Cu2O(100) slab with 5.6 bridge-bonded OH per nm² (native Cu oxide model), reaction TiCl4 → TiCl3* + Cl* (with one of the surface's OH pulled off it and onto the Ti, so that the unit has no bond to the surface), 1.43 nm² cell
functional: rev-vdW-DF2//r2SCAN+rVV10
remark: r2SCAN+rVV10 missed its lab check on barriers; includes a rearrangement of the surface
activation barrier from the adsorbed state: 0.03 eV

a-HfO2 surface, no adsorbates, etch step CH3F(g) → CH3 (on 1 O) + F (on 1 Hf) (CH3F breaking its C-F bond), 1.19 nm² cell
functional: RPBE//r2SCAN+rVV10
remark: not checked against measurements; one patch of a glass that a learned potential made
activation energy from the adsorbed state: 1.40 eV
transition-state energy vs. reactants at infinite separation: 1.04 eV
reverse barrier: 2.10 eV